| formula | functional | remark | mean Ga-O bond length [Å] | mean coordination number of Ga | mean coordination number of Sn | mean coordination number of Zn | mean coordination number of O |
|---|---|---|---|---|---|---|---|
| a-Ga-Sn-Zn-O with an Ga:Sn:Zn atomic ratio of 1:2:4 | r2SCAN meta-GGA | a learned potential made the glass; not checked against measurements | 1.896 | 4.42 | 5.69 | 4.27 | 3.46 |